## PbBF4I (space group F-43m)
HSE results
computed bandgap energy: 3.4 eV